First-principles data

vdW-DF3-opt1 run on Si3CN4 (Pm) (remark: doubtful: it includes the strain energy of another functional's geometry) finished: mixing energy relative to CN and SiN in the Pnnm structure = 172.2 meV/atom